First-principles data

| formula | symmetry | method | V0 (MLIP-relaxed structure) [Å³/atom] | MLFF-predicted E_form after MLFF relaxation [eV atom⁻¹] | ML-potential decomposition energy (negative if stable, all structures relaxed with the same potential) [meV/atom] |
|---|---|---|---|---|---|
| tetragonal K15Si8N12 | P-4m2 | the learned potential PET-MAD, at its own relaxed structure and not DFT's | 33.79 | -0.737 | 45 |